{"formula": "orthorhombic HgMg2Pd3", "sg": "Cmmm", "xc": "r2SCAN meta-GGA", "Hg-site V_zz [×10²¹ V/m²]": 6.73, "EFG asymmetry parameter η at the Hg site": 0.44}
{"formula": "Sr4Pt2Al3", "sg": "C2/m", "xc": "r2SCAN meta-GGA", "Pt-site V_zz [×10²¹ V/m²]": 14.3, "EFG asymmetry parameter η at the Pt site": 0.19}
{"formula": "orthorhombic AgAu2Zn", "sg": "Cmmm", "xc": "r2SCAN meta-GGA", "Au-site V_zz [×10²¹ V/m²]": 8.02, "EFG asymmetry parameter η at the Au site": 0.97, "size of the Au NMR quadrupolar coupling C_Q [MHz]": 106, "highest-frequency Au NQR line [MHz]": 60.9}
{"formula": "tetragonal CrIr6W", "sg": "P4/mmm", "xc": "r2SCAN meta-GGA", "Cr-site V_zz [×10²¹ V/m²]": -0.14, "size of the Cr NMR quadrupolar coupling C_Q [MHz]": 0.494, "highest-frequency Cr NQR line [MHz]": 0.247}
{"formula": "MgTi2Co2Ir2Al", "sg": "P-4m2", "xc": "r2SCAN meta-GGA", "Ir-site V_zz [×10²¹ V/m²]": 4.65, "EFG asymmetry parameter η at the Ir site": 0.76}
{"formula": "tetragonal AuLaMg2Sn", "sg": "I4mm", "xc": "r2SCAN meta-GGA", "Au-site V_zz [×10²¹ V/m²]": -10.8, "EFG asymmetry parameter η at the Au site": 0.00, "size of the Au NMR quadrupolar coupling C_Q [MHz]": 143, "highest-frequency Au NQR line [MHz]": 71.7}
{"formula": "tetragonal Pd4PtSb2", "sg": "P4/mmm", "xc": "r2SCAN meta-GGA", "Pt-site V_zz [×10²¹ V/m²]": -11.0, "EFG asymmetry parameter η at the Pt site": 0.00}
{"formula": "monoclinic AuBa6Bi2I3", "sg": "C2/m", "xc": "r²SCAN+rVV10", "Au-site V_zz [×10²¹ V/m²]": 46.3, "EFG asymmetry parameter η at the Au site": 0.13, "size of the Au NMR quadrupolar coupling C_Q [MHz]": 613, "highest-frequency Au NQR line [MHz]": 307}
{"formula": "rhombohedral IrPd3Se8", "sg": "R-3m", "xc": "r²SCAN+rVV10", "Ir-site V_zz [×10²¹ V/m²]": 11.6, "EFG asymmetry parameter η at the Ir site": 0.00, "size of the Ir NMR quadrupolar coupling C_Q [MHz]": 229, "highest-frequency Ir NQR line [MHz]": 115}
{"formula": "orthorhombic PtTi5", "sg": "Cmmm", "xc": "r2SCAN meta-GGA", "Pt-site V_zz [×10²¹ V/m²]": 28.0, "EFG asymmetry parameter η at the Pt site": 0.10}
{"formula": "monoclinic F7IrYb", "sg": "P21", "xc": "r2SCAN meta-GGA", "Ir-site V_zz [×10²¹ V/m²]": -37.8, "EFG asymmetry parameter η at the Ir site": 0.08, "size of the Ir NMR quadrupolar coupling C_Q [MHz]": 746, "highest-frequency Ir NQR line [MHz]": 374}
{"formula": "trigonal AuRh3Zr2", "sg": "P-3m1", "xc": "r2SCAN meta-GGA", "Au-site V_zz [×10²¹ V/m²]": -6.10, "EFG asymmetry parameter η at the Au site": 0.00, "size of the Au NMR quadrupolar coupling C_Q [MHz]": 80.7, "highest-frequency Au NQR line [MHz]": 40.4}
{"formula": "monoclinic HgOTl", "sg": "C2/m", "xc": "r²SCAN+rVV10", "Hg-site V_zz [×10²¹ V/m²]": -73.7, "EFG asymmetry parameter η at the Hg site": 0.05, "size of the Hg NMR quadrupolar coupling C_Q [MHz]": 690, "highest-frequency Hg NQR line [MHz]": 345}
{"formula": "tetragonal IrLaPRhSn", "sg": "P4/nmm", "xc": "r2SCAN meta-GGA", "Ir-site V_zz [×10²¹ V/m²]": -9.99, "EFG asymmetry parameter η at the Ir site": 0.00, "size of the Ir NMR quadrupolar coupling C_Q [MHz]": 197, "highest-frequency Ir NQR line [MHz]": 98.5}
{"formula": "La4FeAu", "sg": "C2/c", "xc": "r2SCAN meta-GGA", "Au-site V_zz [×10²¹ V/m²]": -12.2, "EFG asymmetry parameter η at the Au site": 0.92, "size of the Au NMR quadrupolar coupling C_Q [MHz]": 162, "highest-frequency Au NQR line [MHz]": 91.6}
{"formula": "BaIrZn2Al", "sg": "P4/mmm", "xc": "r2SCAN meta-GGA", "Ir-site V_zz [×10²¹ V/m²]": 5.45, "EFG asymmetry parameter η at the Ir site": 0.00}
{"formula": "orthorhombic Au3Ta", "sg": "Pmmn", "xc": "r2SCAN meta-GGA", "Ta-site V_zz [×10²¹ V/m²]": -4.82, "EFG asymmetry parameter η at the Ta site": 0.12, "size of the Ta NMR quadrupolar coupling C_Q [MHz]": 369, "highest-frequency Ta NQR line [MHz]": 79.0}
{"formula": "Hf2Co3Ir", "sg": "R-3m", "xc": "r2SCAN meta-GGA", "Hf-site V_zz [×10²¹ V/m²]": 2.78, "size of the Hf NMR quadrupolar coupling C_Q [MHz]": 226, "highest-frequency Hf NQR line [MHz]": 48.5}
{"formula": "Hg2PaF6", "sg": "P-31m", "xc": "r2SCAN meta-GGA", "Hg-site V_zz [×10²¹ V/m²]": 1.07, "EFG asymmetry parameter η at the Hg site": 0.00, "size of the Hg NMR quadrupolar coupling C_Q [MHz]": 10.1, "highest-frequency Hg NQR line [MHz]": 5.03}
{"formula": "tetragonal Cl3OOs", "sg": "P42/mnm", "xc": "r²SCAN+rVV10", "Os-site V_zz [×10²¹ V/m²]": -46.9, "EFG asymmetry parameter η at the Os site": 0.01, "size of the Os NMR quadrupolar coupling C_Q [MHz]": 976, "highest-frequency Os NQR line [MHz]": 488}
{"formula": "monoclinic C15H13HgNOS2", "sg": "Cc", "xc": "r²SCAN+rVV10", "Hg-site V_zz [×10²¹ V/m²]": -81.8, "EFG asymmetry parameter η at the Hg site": 0.29}
{"formula": "orthorhombic CsGdHgTe3", "sg": "Cmcm", "xc": "r²SCAN+rVV10", "Hg-site V_zz [×10²¹ V/m²]": -13.2, "EFG asymmetry parameter η at the Hg site": 0.51, "size of the Hg NMR quadrupolar coupling C_Q [MHz]": 123, "highest-frequency Hg NQR line [MHz]": 64.3}
{"formula": "tetragonal IrK2O4Ra", "sg": "I-4m2", "xc": "r2SCAN meta-GGA", "Ir-site V_zz [×10²¹ V/m²]": 55.8, "EFG asymmetry parameter η at the Ir site": 0.00, "size of the Ir NMR quadrupolar coupling C_Q [MHz]": 1101, "highest-frequency Ir NQR line [MHz]": 550}
{"formula": "Y3Os", "sg": "Pnma", "xc": "r2SCAN meta-GGA", "Os-site V_zz [×10²¹ V/m²]": 15.7, "EFG asymmetry parameter η at the Os site": 0.15, "size of the Os NMR quadrupolar coupling C_Q [MHz]": 327, "highest-frequency Os NQR line [MHz]": 164}